Crystal & Theory & Remark & Thermoelectric power at 300 K [μV K⁻¹] \\
\hline
a-W$_{64}$Y$_{36}$ & DFT-r2SCAN & a learned potential made the glass; the alloy has partly unmixed; not converged & 1.7 \\